Computed values

We ran GGA-PBE on the Fe (110) surface (Fm-3m, cubic) (film thickness 12.0 Å) (remark: doubtful) and found that its electron work function is 4.42 eV. Measurements on Fe (phase not stated) find a work function of 4.5 eV (single crystal, (110) face, stepped surface).
When the Al2As5Ga2In (11-20) surface (R3m, rhombohedral) (film thickness 6.2 Å) is calculated with GGA-PBE, the EA is 4.74 eV.
We ran GGA-PBEsol on HfWC (P3m1) and found that its density of states N(E) averaged over approximately EF ± 0.2 eV is 0.362 states/eV per atom, its average Fermi velocity is 2.249 10⁵ m/s, its Hill shear modulus is 116.0 GPa, its E_VRH is 301.6 GPa, its elastic stiffness c11 is 440.9 GPa and its elastic stiffness c12 is 162.7 GPa.
We ran r²SCAN+rVV10 on a 2D sheet of NbSe2 (P6_3/mmc, hexagonal) (layer count 1) and found that its cleavage energy is 0.38 J m-2.
We ran PET-MAD-S 1.6 (machine-learned potential) on the HfSn (001) surface (P2_13, cubic) (film thickness 11.2 Å) and found that its E_surf is 1.41 J m-2.
When a 2D sheet of I2Zn (P4_2/nmc, tetragonal) (number of layers: 2) is calculated with HSE06@PBE, the calculated Eg is 3.57 eV. When bulk I2Zn (I41/acd) is measured, the band gap is 4.75 eV.
When the (0001) surface of SrCd2As2 (P-3m1) (14.7 Å film) is calculated with HSEsol, the calculated Eg^dir is 0.973 eV.
When the (0001) surface of SnO2 (P3221) (10.4 Å film) is calculated with GGA-PBE (remark: doubtful: it includes the strain energy of another functional's geometry), the E_surf is 0.66 J m-2.
We ran HSEsol on the neutral Se_Te defect (site 2 of 8) in a sheet of Bi5SbSeTe8 (30-atom supercell) and found that its calculated largest spacing between adjacent energy levels near the Fermi level is 1.149 eV and its calculated electronic gap between occupied and empty levels is 1.149 eV.
We ran GGA-PBE on the Pb2SeSnTe2 (10-10) surface (P-3m1, trigonal) (film thickness 15.7 Å) and found that its valence band maximum below the vacuum level is 4.39 eV.
We ran PBE+D4 on the B1 BrNa (110) surface (film thickness 4.3 Å) and found that its calculated Eg is 3.87 eV. In the lab, bulk BrNa (NaCl structure, Fm-3m) shows a band gap of 7.5 eV (approximate value).
When Al5N6Sc (Cm, monoclinic) is calculated with HSE, the calculated largest spacing between adjacent energy levels near the Fermi level is 5.186 eV and the calculated electronic gap between occupied and empty levels is 5.186 eV.
When a 2D sheet of Mo3Te8W is calculated with LDA (remark: doubtful: the cell and its end members may not have kept one structure), the enthalpy of mixing from the two-dimensional end members MoTe2 and WTe2 of the same structure type is -0.829 meV/atom.
When the Ge2MoSi2Ti (110) surface (F222, orthorhombic) (film thickness 4.2 Å) is calculated with GGA-PBE, the density of states N(E) averaged over approximately EF ± 0.2 eV is 0.546 states/eV per atom.
We ran MACE-MPA-0 (machine-learned potential) on Ge3Si2Sn (I-4m2, tetragonal) and found that its minimum optical phonon frequency ω_min at the Γ point (imaginary modes negative) is 68.20 cm-1.
When a 2D sheet of Al2AsSb (P4mm, tetragonal) (layer count 1) is calculated with PBE+D3(BJ) (remark: doubtful), the valence band maximum below the vacuum level is 4.59 eV.